DFT results

Crystal  System  Method  Remark  Binding energy E_b of the aluminum 2p3/2 level with respect to the vacuum level of the surface without adsorbates (calibrated to one measured line) [eV]
Al₂O₃ (amorphous, bare surface)  Al atom (bonded to 3 Cl, and to 2 O of the surface) of intact adsorbed AlCl3, adsorption density 0.90 nm⁻²  PBEsol ΔSCF on r2SCAN+rVV10 geometries  its lab check passed, but had no case like this; one small patch, and a learned potential made the glass; partly dissociated, with a bond stretched by over 18%; its calibration, in a metal, may not carry over; a bond of the surface opens  80.86